DFT results

NaYTl₂Cl₆ (R-3, rhombohedral), (10-10) face, 8.7 Å film by HISS → calculated smallest direct gap 5.192 eV
BeZn3Se4 (I-42m), (100) surface, 5.5 Å film by WC → calculated smallest direct gap 0.813 eV